First-principles data

Formula; Case; Theory; Remark; Result
a-SiO2 with a surface OH coverage of 4.1 per nm²; "reaction O-[C5H10F3Si]* + MoCl5 → O-MoCl4* + [C5H10F3Si]Cl at a full inhibitor layer of (dimethylamino)dimethyl(3,3,3-trifluoropropyl)silane (bound by SiMe2(C2H4CF3)(NMe2) + H* → SiC5H10F3* + C2H7N; 2.1 per nm²), supercell area 1.45 nm², p_gas = 10 Pa"; transition-state theory on optB88-vdW//r2SCAN+rVV10; "not checked against measurements; one patch of a glass that a learned potential made; the slab has a lower form; with estimated vibrations"; "log10 of the site-normalized net reaction rate in s⁻¹ at 250 °C, with competing channels neglected -15.7; log10 of the site-normalized net reaction rate in s⁻¹ at 400 °C, with competing channels neglected -12.3; log10 of the site-normalized net reaction rate in s⁻¹ at 550 °C, with competing channels neglected -10.1"
a-Si3N4 with an areal density of 4.3 per nm² for NH2 and 4.3 per nm² for NH; "reaction [C8H17O3P]H* + HfCl4 → [C8H17O3P]HfCl3* + HCl at a full inhibitor layer of octylphosphonic acid (bound by OctPO3H2 + NH2* → PC8H18O3* + NH3; 4.3 per nm²), 1.16 nm² supercell"; optB88-vdW//r2SCAN+rVV10; "not checked against measurements; from a constrained structure, not a true saddle; its edge-sharing tetrahedra may be unusually reactive; one patch of a glass that a learned potential made; the slab has a lower form; the top may be a constrained point on the way into the layer"; transition-state level, with the zero of energy at the separated reactants 1.19 eV
a-HfO2 with a surface OH coverage of 6.7 per nm²; "tetrakis(dimethylamido)hafnium adsorbed on a full inhibitor layer of imidazole (bound by imidazole + OH* → C3H3N2* + H2O; 3.3 per nm²), less one molecule per cell,, 1.19 nm² supercell"; r2SCAN+rVV10; "a better pose may have been missed; one patch of a glass that a learned potential made"; "d_min(H_molecule–Hf_surface) 2.62 Å; h(Hf) of the precursor above the uppermost heavy atom of the unperturbed layer -0.1 Å; total Bader charge of the adsorbed molecule 0.00 e"
bare W(110); "bis(cyclopentadienyl)dihydridomolybdenum adsorbed on a full inhibitor layer of aniline (bound by aniline → C6H6N* + ½ H2; 2.7 per nm²), less one molecule per cell,, 1.48 nm² cell, gas at 10 Pa"; transition-state theory on r2SCAN+rVV10; "not checked against measurements; with estimated vibrations"; log10(θ) at adsorption-desorption equilibrium for the intact molecule, 250 °C, reactions ignored 0.0
(0001) face of ruthenium with atomic oxygen adsorbed in one of every four hcp hollows (2×2 periodicity); "bis(ethylcyclopentadienyl)ruthenium adsorbed on a full inhibitor layer of butanethiol (bound by BuSH → C4H9S* + ½ H2; 5.7 per nm²), 1.76 nm² supercell"; rev-vdW-DF2//r2SCAN+rVV10; not checked against measurements; adsorption energy of the intact molecule, negative when bound -0.45 eV
hydroxylated rutile-type SnO2(110) with 4.7 μ1-OH and 4.7 μ2-OH per nm²; "MoO2Cl2 adsorbed on a full inhibitor layer of (dimethylamino)trimethylsilane (bound by SiMe3(NMe2) + H* → SiC3H9* + C2H7N; 2.3 per nm²), less one molecule per cell,, 1.29 nm² supercell"; transition-state theory on r2SCAN+rVV10; "not checked against measurements; sensitive to the slab's thickness; with estimated vibrations"; "Arrhenius Ea for molecular desorption at 400 °C 0.97 eV; log10(A_des / s⁻¹) for molecular desorption at 400 °C 17.4; log10 of the molecular desorption rate constant in s⁻¹ at 250 °C 8.1; log10 of the molecular desorption rate constant in s⁻¹ at 400 °C 10.2; log10 of the molecular desorption rate constant in s⁻¹ at 550 °C 11.5"
bare TiN(100); "reaction [C4H7O2]* + Ru(EtCp)2 → EtCp* + [C4H7O2]Ru(EtCp)* (Ru(EtCp)2 = bis(ethylcyclopentadienyl)ruthenium) at a full inhibitor layer of butanoic acid (bound by nPrCOOH → C4H7O2* + ½ H2; 5.6 per nm²), 1.78 nm² cell, gas at 10 Pa"; transition-state theory on rev-vdW-DF2//r2SCAN+rVV10; "not checked against measurements; from a constrained structure, not a true saddle; the final products' energy is unknown; with estimated vibrations"; "log10 of the site-normalized net reaction rate in s⁻¹ at 150 °C, with competing channels neglected -93.2; log10 of the site-normalized net reaction rate in s⁻¹ at 250 °C, with competing channels neglected -75.6; log10 of the site-normalized net reaction rate in s⁻¹ at 350 °C, with competing channels neglected -63.6"
a-MoO3 with 4.1 OH/nm² (Mo native oxide model); reaction Hf(MeCp)2Me2 → Hf(MeCp)2Me* + Me* (Hf(MeCp)2Me2 = dimethylbis(methylcyclopentadienyl)hafnium), supercell area 1.46 nm², p_gas = 10 Pa; transition-state theory on rev-vdW-DF2//r2SCAN+rVV10; "this method missed its lab check on sticking probabilities; an upper limit; from a constrained structure, not a true saddle; one patch of a glass that a learned potential made; with estimated vibrations"; log10 of the first-order rate constant for reaction of the adsorbed species, in s⁻¹, at 250 °C 3.7
wurtzite CoO(0001) with 5.7 bridging OH per nm² (a model of native cobalt oxide); "reaction [C6H6N]* + MoO2Cl2 → Cl* + [C6H6N]MoO2Cl at a full inhibitor layer of aniline (bound by aniline + OH* → C6H6N* + H2O; 3.6 per nm²), less one molecule per cell,, supercell area 1.40 nm², p_gas = 10 Pa"; transition-state theory on r2SCAN+rVV10; "not checked against measurements; an unconfirmed saddle; other bonds change too; with estimated vibrations"; "log10 of the site-normalized net reaction rate in s⁻¹ at 250 °C, with competing channels neglected 0.7; log10 of the site-normalized net reaction rate in s⁻¹ at 400 °C, with competing channels neglected 4.1; log10 of the site-normalized net reaction rate in s⁻¹ at 550 °C, with competing channels neglected 4.1"
clean Cu(111); "reaction Ru(EtCp)2 → C14H17Ru* + H* (by C-H scission; Ru(EtCp)2 = bis(ethylcyclopentadienyl)ruthenium) at a full inhibitor layer of butyltrihydroxysilane (bound by Si(nBu)(OH)3 → SiC4H11O3* + ½ H2; 5.4 per nm²), supercell area 1.48 nm², p_gas = 10 Pa"; transition-state theory on optB88-vdW//r2SCAN+rVV10; "not checked against measurements; a surface atom is drawn up, over an unknown barrier; from a constrained structure, not a true saddle; the final products' energy is unknown; the reference layer relaxed to a lower form; with estimated vibrations"; "log10 of the site-normalized net reaction rate in s⁻¹ at 150 °C, with competing channels neglected -34.8; log10 of the site-normalized net reaction rate in s⁻¹ at 250 °C, with competing channels neglected -28.2; log10 of the site-normalized net reaction rate in s⁻¹ at 350 °C, with competing channels neglected -23.8"
a-Al2O3 with a surface OH coverage of 7.2 per nm²; "reaction GaCl3 → GaCl2* + Cl* at a full inhibitor layer of aniline (bound by aniline + OH* → C6H6N* + H2O; 4.5 per nm²), 1.11 nm² supercell"; r2SCAN+rVV10; "not checked against measurements; in the adsorbed product the ligand only bridges to the surface; one patch of a glass that a learned potential made; the slab has a lower form"; reaction energy before product desorption, relative to the separated reactants -0.05 eV
Si0.5Ge0.5(100), with OH on each dimer's Si and H on its Ge, on alternate sides of the row; full inhibitor layer of (dimethylamino)trimethylsilane (bound by SiMe3(NMe2) + H* → SiC3H9* + C2H7N), 1.22 nm² cell, 3.3 molecules per nm²; r2SCAN+rVV10; this method missed its lab check on layers' densities and losses; average reaction energy per molecule -0.99 eV
clean Mo(110); inhibitor layer of 1-hexene (bound by BuCHCH2 → BuCHCH2*), 1.54 nm² supercell; rev-vdW-DF2//r2SCAN+rVV10; "r2SCAN+rVV10 missed its lab check on layers' densities and losses; another form of the layer is likelier"; ΔE_rxn per added molecule, 0 → 0.7 nm⁻² -2.12 eV
amorphous WO3 with 4.1 × 10¹⁴ OH/cm² (model of W native oxide); "reaction O-H* + MoO2Cl2 → O-MoO2Cl* + HCl at a full inhibitor layer of butylphosphonic acid (bound by BuPO3H2 + OH* → PC4H10O3* + H2O; 1.4 per nm²), less one molecule per cell,, supercell area 1.46 nm², p_gas = 10 Pa"; transition-state theory on rev-vdW-DF2//r2SCAN+rVV10; "not checked against measurements; a lower path may exist; from a constrained structure, not a true saddle; one patch of a glass that a learned potential made; the constraint may raise the top; with estimated vibrations"; log10 of the first-order rate constant for reaction of the adsorbed species, in s⁻¹, at 400 °C 7.4
clean Rh(111); "MoCl5 adsorbed on a full inhibitor layer of butanethiol (bound by BuSH → C4H9S* + ½ H2; 7.0 per nm²), less one molecule per cell,, 0.99 nm² supercell"; optB88-vdW//r2SCAN+rVV10; "not checked against measurements; its electronic state is in doubt; r2SCAN+rVV10's magnetism here may be an artefact; the adsorbed precursor is ionized, so this holds only at about one per cell; the reference layer relaxed to a lower form"; adsorption energy of the intact molecule, negative when bound -1.42 eV
Cu2O(100) with 5.6 bridging OH per nm² (a model of copper's native oxide), carrying the product of Mo(C6H6)2 → C12H11Mo* + H* (by C-H scission); reaction Mo(C6H6)(C6H5)* + H2 → Mo(C6H5)(H2)* + C6H6 (with the co-reactant's H-H bond parted), supercell area 1.43 nm², p_gas = 10 Pa; transition-state theory on r2SCAN+rVV10; "not checked against measurements; a higher saddle may lie on the way; a lower path may exist; an approximate top, which may be no true saddle; an unconfirmed saddle; the precursor's own reaction is doubtful; with estimated vibrations"; "activation energy for reaction out of the adsorbed state from the Arrhenius equation at 250 °C 1.45 eV; log10(ν / s⁻¹) of the reaction out of the adsorbed state at 250 °C 12.2; log10 of the first-order rate constant for reaction of the adsorbed species, in s⁻¹, at 250 °C -1.8; log10 of the fraction of impinging molecules that react at 250 °C -14.9"
a-InGaZnO4 with a surface OH coverage of 6.9 per nm²; (1-ethyl-1,4-cyclohexadiene)(ethylbenzene)ruthenium adsorbed, 1.16 nm² supercell; transition-state theory on optB88-vdW//r2SCAN+rVV10; "not checked against measurements; crowded by its periodic images; one patch of a glass that a learned potential made; the slab has a lower form"; "Arrhenius Ea for molecular desorption at 250 °C 1.27 eV; log10 of the molecular desorption rate constant in s⁻¹ at 150 °C 3.3; log10 of the molecular desorption rate constant in s⁻¹ at 250 °C 6.2; log10 of the molecular desorption rate constant in s⁻¹ at 350 °C 8.2; log10 of the molecular desorption rate constant in s⁻¹ at 450 °C 9.5"
clean TiSi2(001) with the C54 structure; "reaction [C6H6N]* + MoCl5 → Cl* + [C6H6N]MoCl4 at a full inhibitor layer of aniline (bound by aniline → C6H6N* + H*; 4.5 per nm²), supercell area 1.57 nm², p_gas = 10 Pa"; transition-state theory on rev-vdW-DF2//r2SCAN+rVV10; "not checked against measurements; from a constrained structure, not a true saddle; the adsorbed precursor is ionized, so this holds only at about one per cell; the slab has a lower form; with estimated vibrations"; log10 of the first-order rate constant for reaction of the adsorbed species, in s⁻¹, at 400 °C -4.7
hydroxylated hexagonal La2O3(0001) (10.0 OH/nm²); reaction Ru(dmbd)(CO)3 → Ru(dmbd)(CO)2* + CO (Ru(dmbd)(CO)3 = tricarbonyl(2,3-dimethylbutadiene)ruthenium), 1.20 nm² supercell; r2SCAN+rVV10; "this method missed its lab check on barriers; a lower path may exist; the slab has a lower form; the surface has many forms, and lower ones may exist"; "barrier height measured from the adsorbed state 1.41 eV; transition-state level, with the zero of energy at the separated reactants 0.57 eV"
AlN(0001) with 0.75 ML NH2 and 0.25 ML NH3 on the surface Al atoms, after the reaction N-H* + MoOF4 → N-MoOF3* + HF; reaction MoOF3* + H2 → MoHF3(OH)*, 1.00 nm² supercell; ωB97M-V//r2SCAN+rVV10; "not checked against measurements; the adsorbed and transition states count from slightly different forms of the surface; the polar slab has an unscreened field; the precursor's own reaction is doubtful; the reference surface relaxed to a lower form"; barrier height measured from the adsorbed state 1.96 eV
product state of O-H* + RuCpEt(CO)2 → O-Ru(C5H5)(CO)2* + C2H6 on amorphous TiO2 with 4.1 OH per nm²; reaction Ru(C5H5)(CO)2* + H2 → RuH(CO)2* + CpH, 1.46 nm² supercell; r2SCAN+rVV10; one patch of a glass that a learned potential made; "H–C separation at the saddle point for the bond that forms 1.36 Å; Ru–H separation at the saddle point for the bond that forms 1.75 Å; H-H distance at the transition state, for a bond that the reaction breaks 1.08 Å; lower bound on the imaginary frequency of the transition state 1151 cm-1"
disordered RuO2 layer on Ru(0001), with 3.8 OH per nm² (a model of ruthenium's native oxide); "reaction O-H* + Ru(EtCp)2 → O-Ru(EtCp)* + EtCpH (Ru(EtCp)2 = bis(ethylcyclopentadienyl)ruthenium) at a full inhibitor layer of pyridine (bound by pyridine → pyridine*; 1.9 per nm²), less one molecule per cell,, 1.57 nm² supercell"; r2SCAN+rVV10; "not checked against measurements; one patch of a glass that a learned potential made"; "transition-state level, with the zero of energy at the separated reactants 0.42 eV; barrier height measured from the adsorbed state 1.84 eV; transition-state destabilization by the inhibitor (positive if raised), inhibited minus uninhibited surface at their respective best sites 0.14 eV; reaction energy before product desorption, relative to the separated reactants -0.22 eV; reaction energy from the separated reactants to the separated products 1.16 eV"
bare cubic TaN(100), distorted; "reaction Ru(EtCp)2 → C14H17Ru* + H* (by C-H scission, on the surface's metal atoms; Ru(EtCp)2 = bis(ethylcyclopentadienyl)ruthenium), 1.54 nm² supercell"; RPBE//r2SCAN+rVV10; "r2SCAN+rVV10 missed its lab check on barriers; a higher saddle may lie on the way; a structure isn't fully relaxed; its electronic state is in doubt; the ideal slab's distortion is peculiar to this cell"; "barrier height measured from the adsorbed state 1.85 eV; transition-state level, with the zero of energy at the separated reactants 2.41 eV"
hydroxylated monoclinic ZrO2(-111), with 4.5 bridging OH per nm²; tricarbonyl(cycloheptatriene)molybdenum adsorbed, 1.33 nm² cell, gas at 10 Pa; transition-state theory on optB88-vdW//r2SCAN+rVV10; "not checked against measurements; a lower, reacted state exists; includes a rearrangement of the surface"; log10(θ) at adsorption-desorption equilibrium for the intact molecule, 250 °C, reactions ignored -4.9
Co(0001), with a full layer of H in fcc hollows; reaction Ru(EtCp)2 → Ru(EtCp)* + EtCp* (Ru(EtCp)2 = bis(ethylcyclopentadienyl)ruthenium), 0.84 nm² cell; rev-vdW-DF2//r2SCAN+rVV10; "r2SCAN+rVV10 missed its lab check on barriers; a higher saddle may lie on the way; an unconfirmed saddle"; transition-state level, with the zero of energy at the separated reactants 1.40 eV
Si(100)-2×1:H, with a single H on every dimer atom; reaction MoO2Cl2 → MoO2Cl* + Cl* (opening one of the surface's Si-Si bonds), supercell area 1.18 nm², p_gas = 10 Pa; transition-state theory on HSE06-D3(BJ)//r2SCAN+rVV10; "r2SCAN+rVV10 missed its lab check on sticking probabilities; a lower path may exist; a lower, reacted state exists; a spin crossing wasn't calculated; other bonds change too; with estimated vibrations"; log10 of the first-order rate constant for reaction of the adsorbed species, in s⁻¹, at 250 °C 0.4
clean Pt(111); "reaction Hf(NMe2)4 → C8H23HfN4* + H* (by C-H scission; Hf(NMe2)4 = tetrakis(dimethylamido)hafnium) at a full inhibitor layer of butanal (bound by butanal → C4H7O* + ½ H2; 5.4 per nm²), supercell area 1.67 nm², p_gas = 10 Pa"; transition-state theory on r2SCAN+rVV10; "not checked against measurements; a product has no bond to the surface, and might desorb; an unconfirmed saddle; the inhibitors move aside, over an unknown barrier; the reference layer relaxed to a lower form; with estimated vibrations"; log10 of the back-reaction rate constant in s⁻¹ at 250 °C 7.5
a-Ta2O5 with a surface OH coverage of 4.7 per nm²; "reaction C2H5O* + H2O → EtOH + OH* at a full inhibitor layer of ethanol (bound by EtOH + OH* → C2H5O* + H2O; 4.7 per nm²), supercell area 1.27 nm², p_gas = 10 Pa"; transition-state theory on rev-vdW-DF2//r2SCAN+rVV10; "r2SCAN+rVV10 missed its lab check on layers' densities and losses; one patch of a glass that a learned potential made; the slab has a lower form"; "activation energy for reaction out of the adsorbed state from the Arrhenius equation at 250 °C 0.53 eV; log10 of the first-order rate constant for reaction of the adsorbed species, in s⁻¹, at 250 °C 7.5; log10 of the back-reaction rate constant in s⁻¹ at 250 °C 11.8; log10 of the fraction of impinging molecules that react at 250 °C -4.2"
clean NiSi(010) (Pnma setting, b the shortest axis); reaction RuCp2 → Ru(C5H5)* + C5H5* (RuCp2 = bis(cyclopentadienyl)ruthenium), 1.13 nm² supercell; rev-vdW-DF2//r2SCAN+rVV10; "r2SCAN+rVV10 missed its lab check on barriers; a higher saddle may lie on the way; a structure isn't fully relaxed; crowded by its periodic images; the adsorbed molecule has a nearly broken bond; the path was followed in a higher electronic state; the slab has a lower form"; barrier height measured from the adsorbed state 1.41 eV
Ge(100)-(2×1), with one H on each dimer atom; SiCl4 adsorbed, 1.28 nm² cell; transition-state theory on ωB97M-V//r2SCAN+rVV10; not checked against measurements; "log10 of the molecular desorption rate constant in s⁻¹ at 150 °C 11.7; log10 of the molecular desorption rate constant in s⁻¹ at 250 °C 12.5; log10 of the molecular desorption rate constant in s⁻¹ at 350 °C 13.0"